Formula & Symmetry & System & Method & Result \\
\hline
CdBa$_{3}$P$_{2}$O & P4/mmm, tetragonal & - & SevenNet-l3i5 (machine-learned potential) & Voigt–Reuss–Hill shear modulus 13.12 GPa; modulus of elasticity (Hill average) 34.45 GPa; C11 45.65 GPa; C12 18.12 GPa; C13 16.24 GPa; C33 95.67 GPa \\
Ga$_{4}$ZnCdO$_{8}$ & F-43m, cubic & - & PBEsol & Voigt–Reuss–Hill shear modulus 64.48 GPa; modulus of elasticity (Hill average) 172.6 GPa; C11 229.9 GPa; C12 152.4 GPa; C44 90.65 GPa \\
CuAu-ordered Ga2AsSb & P-4m2 & - & PET-OMat-S (machine-learned potential) & Voigt–Reuss–Hill shear modulus 32.62 GPa; modulus of elasticity (Hill average) 80.76 GPa; C11 99.69 GPa; C12 18.61 GPa; C13 36.19 GPa; C33 80.89 GPa \\
MnCoFe$_{2}$ & P2/m, monoclinic & - & PET-OMat-S (machine-learned potential) & Voigt–Reuss–Hill shear modulus 79.73 GPa; modulus of elasticity (Hill average) 203.2 GPa; Poisson's ratio from the Hill-averaged bulk and shear moduli 0.274; aggregate compressional wave velocity V$_{P}$ 5.567 km s⁻¹; aggregate shear-wave velocity V$_{S}$ 3.106 km s⁻¹; θ$_{D}$^el 458.4 K \\
InGaAlN3 & Cmc21 & - & MACE-MPA-0 (machine-learned potential) & Voigt–Reuss–Hill shear modulus 81.77 GPa; modulus of elasticity (Hill average) 207.6 GPa \\
LiNiO$_{2}$ (lithium nickel oxide) & P4/mmm, tetragonal & constrained to the LiTiO$_{2}$ lattice & CHGNet 0.3.0 (machine-learned potential) & Voigt–Reuss–Hill shear modulus 40.12 GPa; modulus of elasticity (Hill average) 106.1 GPa; C11 145.3 GPa; C12 66.58 GPa; C13 71.49 GPa; C33 198.0 GPa \\
GaIn$_{2}$P$_{3}$ & I-4m2, tetragonal & - & PBEsol & Voigt–Reuss–Hill shear modulus 37.03 GPa; modulus of elasticity (Hill average) 94.74 GPa; C11 128.2 GPa; C12 30.32 GPa; C13 55.24 GPa \\
GaSc$_{2}$Y$_{2}$N$_{5}$ & C2/m, monoclinic & - & PET-OMAD-S (machine-learned potential) & Voigt–Reuss–Hill shear modulus 100.6 GPa; modulus of elasticity (Hill average) 251.6 GPa; Poisson's ratio from the Hill-averaged bulk and shear moduli 0.250; aggregate compressional wave velocity V$_{P}$ 7.370 km s⁻¹; aggregate shear-wave velocity V$_{S}$ 4.256 km s⁻¹; θ$_{D}$^el 611.4 K \\